{"compound": "Ti-Co-Cu compound TiCoCu", "space_group": "I4mm, No. 107", "method": "MACE-MPA-0 (machine-learned potential)", "B_0 [GPa]": 172}
{"compound": "Cs6RbKCu4P4", "space_group": "Cm", "method": "DFT (r2SCAN)", "theoretical electronic band gap [eV]": 0.94}
{"compound": "Fe-Co-Pt compound Fe10CoPt", "space_group": "P-1, No. 2", "method": "DFT (PBEsol)", "ΔE_f [eV/atom]": -0.01}
{"compound": "MoRu6Co", "space_group": "Cmm2", "method": "MACE-MPA-0 (machine-learned potential)", "remark": "without LO-TO splitting", "maximum zone-center phonon frequency (no LO-TO splitting) [cm^-1]": 206}